DFT results

Compound, System, Method, Remark, Result
"HfO₂(-111) (monoclinic, clean surface)", "Cl atom (in Cl5W; bonded to W; Cl-W 2.26 Å; one of 2 alike) of reacted WCl6 (split into Cl5W (on Hf and O) and Cl (on Hf)), adsorption density 0.76 nm⁻²", r2SCAN on r2SCAN+rVV10 geometries, "other products may be lower; less sure, as electrons probably drifted into a level that the hole pulls down", "QTAIM charge of Cl in the presence of the core hole, including the hole's charge 0.12 e; number of electrons gained by the adsorbate on core-hole formation from Bader analysis, which overestimates the charge transfer 0.24"
amorphous SiO₂ slab bearing 4.1 OH per square nanometer of surface, "band of the O-H stretch of OH bonded to Si (2 modes per cell) at the reacting site before the step O-H* + O-Ru(C5H5)* → (O)2Ru* + CpH (earlier: RuCp2 binds at O-H and loses Cp as CpH), simulation cell of 1.5 nm²", rev-vdW-DF2, "one small patch, and a learned potential made the glass", avg. bond length (stretching bonds) 0.971 Å